compound & system & method & remark & quadrupole coupling C_Q of ¹⁷O [MHz] & field-gradient asymmetry η \\
\hline
low-density a-InGaZnO4 (ρ = 5.24 g/cm³) & O atom (neighbours Zn at 1.90 Å (which has 4 O), In at 2.08 Å (4 O), Zn at 2.16 Å (4 O), In at 2.23 Å (5 O); 3.98 Å from the defect) at an O vacancy (charge +2; the missing O was bonded to 3 In and 1 Zn; nearest metals In at 2.4 Å, In at 2.6 Å, Zn at 2.8 Å, In at 3.2 Å and Zn at 3.3 Å) & LAK on r2SCAN geometries & such values missed their lab check; a learned potential made the glass; includes a lasting rearrangement of the glass & 3.33 & 0.54 \\